According to G0W0@r2SCAN (with r2SCAN's spin-orbit coupling added), KAg2TaSe4 in Ama2 has a calculated direct QP gap (G₀W₀+SOC) of 2.86 eV and a calculated E_g,dir − E_g (G0W0+SOC) of 0.03 eV.